Computed values

MgMnTe2 (magnesium manganese telluride) (P3m1), neutral vacancy on the tellurium sublattice (site 6 of 6), 36-atom cell by PW91+U → total spin moment m_s of the cell 45 Bohr magnetons, largest on-site spin moment 4.619 Bohr magnetons
SrMg2N2 (P-3m1), S substituting for N, 1 in 12 by PBE (remark: doubtful) → total spin moment m_s of the cell 0.187 Bohr magnetons, largest on-site spin moment 0.013 Bohr magnetons
CdGa2GeN4 (I-4), neutral germanium-on-cadmium antisite, 32-atom cell by PBEsol (remark: doubtful) → total spin moment m_s of the cell 0.220 Bohr magnetons, largest on-site spin moment 0.043 Bohr magnetons
MgAl2O4 (magnesium aluminum oxide) (R3m), germanium substitutional on aluminum (6-fold site), 12.5% Ge by revPBE (remark: doubtful) → total spin moment m_s of the cell 0.440 Bohr magnetons, largest on-site spin moment 0.162 Bohr magnetons